According to PBEsol, Hf3TiSn8 (P422) has a volume of 23.6 Å³ per atom.